reaction BC* → B* + C* on Ru/Si-terminated CsCl-type RuSi(110) by rev-vdW-DF2 => B-C bond length in the transition state (breaking bond) 2.08 Å, ν_imag of the transition state (magnitude, slab frozen) 128 cm⁻¹, net charge on the adsorbate at the saddle point (Bader partitioning) -1.88 e, change in forward activation energy on including zero-point energy -0.04 eV
reaction BC* → B* + C* on Al/Ir-terminated IrAl(110) by rev-vdW-DF2 => B-C bond length in the transition state (breaking bond) 2.19 Å, ν_imag of the transition state (magnitude, slab frozen) 257 cm⁻¹, net charge on the adsorbate at the saddle point (Bader partitioning) -1.40 e, change in forward activation energy on including zero-point energy -0.06 eV
the reaction BC* → B* + C* on Al/Ni-terminated NiAl(110) by rev-vdW-DF2 (remark: the saddle has no imaginary mode on a rigid slab) => B-C bond length in the transition state (breaking bond) 2.44 Å, net charge on the adsorbate at the saddle point (Bader partitioning) -2.66 e, change in forward activation energy on including zero-point energy -0.04 eV
the reaction BC* → B* + C* on Si-terminated NiSi2(111) by rev-vdW-DF2 => B-C bond length in the transition state (breaking bond) 2.48 Å, ν_imag of the transition state (magnitude, slab frozen) 207 cm⁻¹, net charge on the adsorbate at the saddle point (Bader partitioning) -2.53 e, change in forward activation energy on including zero-point energy -0.05 eV